Calculated properties

Within r²SCAN+rVV10, wurtzite Al0.67Sc0.33N with Mg on 4.17% of the cation sites and Ti on 4.17% of the cation sites (stress-free, one quasi-random Al28Sc16Ti2Mg2N48 cell) (remark: this method missed its lab check) is found to have an electronic dielectric constant in the basal plane of 5.13 and a high-frequency dielectric constant parallel to the c axis of 5.44.
Within DFT (LDA), wurtzite AlN with Gd on 33.3% of the cation sites ((0001) film at -3% biaxial strain, one quasi-random Al32Gd16N48 cell) (remark: the same calculation in r2SCAN+rVV10 missed its lab check) is found to have an electronic dielectric constant in the basal plane of 5.99 and a high-frequency dielectric constant parallel to the c axis of 6.00.
Within r²SCAN+rVV10, wurtzite Al0.75Sc0.25N with B on 12.5% of the cation sites (stress-free, one quasi-random Al30Sc12B6N48 cell) (remark: this method missed its lab check) is found to have an electronic dielectric constant in the basal plane of 5.01 and a high-frequency dielectric constant parallel to the c axis of 5.20.
Within DFT (r2SCAN), wurtzite AlN with Mg on 8.33% of the cation sites and Si on 8.33% of the cation sites ((0001) film at +3% biaxial strain, one quasi-random Al40Mg4Si4N48 cell) (remark: the same calculation in r2SCAN+rVV10 missed its lab check) is found to have an electronic dielectric constant in the basal plane of 4.30 and a high-frequency dielectric constant parallel to the c axis of 4.44.
w-GaN:Lu with Lu at 33.3% of cation sites ((0001) thin film under +1% biaxial strain, one quasirandom Ga32Lu16N48 supercell) was studied in DFT (r2SCAN) (remark: the same calculation in r2SCAN+rVV10 missed its lab check), where its electronic dielectric constant in the basal plane equals 5.83 and its high-frequency dielectric constant parallel to the c axis equals 5.95.
w-ZnO:Ca with Ca at 8.33% of cation sites (zero external stress, random alloy modelled by one Zn44Ca4O48 SQS) was studied in hybrid DFT (HSE06) (remark: the same calculation in r2SCAN+rVV10 missed its lab check), where its electronic dielectric constant in the basal plane equals 3.65 and its high-frequency dielectric constant parallel to the c axis equals 3.70.
w-AlN:Sc with Sc at 25% of cation sites (zero external stress, random alloy modelled by one Al36Sc12N48 SQS) was studied in hybrid DFT (HSE06) (remark: the same calculation in r2SCAN+rVV10 missed its lab check), where its electronic dielectric constant in the basal plane equals 4.59 and its high-frequency dielectric constant parallel to the c axis equals 4.80.
Within DFT-PBEsol, wurtzite GaN with Yb on 25% of the cation sites (stress-free, one quasi-random Ga36Yb12N48 cell) (remark: the same calculation in r2SCAN+rVV10 missed its lab check) is found to have an electronic dielectric constant in the basal plane of 6.25 and a high-frequency dielectric constant parallel to the c axis of 6.41.